r2SCAN ΔSCF on r2SCAN+rVV10 geometries run on HfO2(-111) (monoclinic, hydroxylated, 2.3 terminal OH nm⁻² + 2.3 bridging OH nm⁻²), Cl atom (bonded to Ta, and to Hf of the surface; Cl-Ta 2.48 Å, Cl-surface Hf 2.62 Å) of intact adsorbed TaCl5, θ = 0.76 nm⁻² (remark: not checked against measurements; a bond of the surface opens) finished: Cl 2p3/2 XPS chemical shift with respect to the Cl atom of gas-phase TaCl5 that is bound to Ta and lies 2.27 Å from its non-hydrogen neighbour = -2.02 eV, initial-state part of the Cl 2p3/2 shift (relative to Cl bonded to Ta in gaseous TaCl5, 2.27 Å from its heavy neighbour) = -0.91 eV, final-state (screening) part of the Cl 2p3/2 shift (relative to Cl bonded to Ta in gaseous TaCl5, 2.27 Å from its heavy neighbour) = -1.11 eV
RPBE ΔSCF on r2SCAN+rVV10 geometries run on bare Mo(110), Cl atom (in ClH2Si; bonded to Si) of the adsorbed product of the step SiH2Cl2 → SiH2Cl* + Cl*, coverage 0.89 per nm² (remark: not checked against measurements; the product may have lower forms) finished: Cl 2p3/2 XPS chemical shift referenced to Cl bonded to Si in the free SiH2Cl2 molecule after addition of the adsorbate-free surface's work function = -2.63 eV